Calculated properties

HgCu₂GeS₃Se (Cm) by r²SCAN => V/N 20.7 Å3/atom
NpOSe (P4/nmm) by PBEsol+U+D3(BJ) => largest local magnetic moment (spin contribution) 2.897 μB
Zn₃Be₃Si₅GeAs₁₂ (P1) by PET-MAD-S 1.6 (machine-learned potential) => ΔE_f -0.27 eV atom⁻¹
As₂Te₃ (P-1), Br_Te defect (6-fold site), 1 of 21 replaced by r2SCAN+D3(BJ) => substitution energy E_sub -0.56 eV